crystal  case  method  remark  298 K reaction enthalpy [eV]
reaction Ru(PhEt)(chd)(g) + 28 H2O(g) → Ru(s) + 14 CO2(g) + 37 H2(g)  PhEt: ethylbenzene, chd: 1,3-cyclohexadiene  ωB97M(2) with measured sublimation enthalpies  the same calculation in ωB97M-V missed its lab check  11.32
reaction MoO2Br2(g) + 3/2 N2H4(g) → Mo(s) + 3/2 N2(g) + 2 HBr(g) + 2 H2O(g)  -  ωB97M(2) with measured sublimation enthalpies  the same calculation in ωB97M-V missed its lab check  -1.41